Crystal  Symmetry  Theory  Result
tetragonal Ba3ZrS5  P4/mmm  r2SCAN+rVV10  modulus of rigidity 30 GPa; tensile modulus 77 GPa
orthorhombic CsIn2Sb2  Immm  r2SCAN+rVV10  formation energy -0.4 eV/atom